First-principles data

We ran HISS on hydrogen interstitial (H_i) in amorphous InGaZnO4 (168-atom cell, configuration 4, Fermi energy at the conduction band edge, ½H2 reference) (remark: a learned potential made the glass; the activation energy is too high, to judge by measurements) and found that its formation energy of the most stable site plus percolation barrier for migration, charge +1 is 0.80 eV.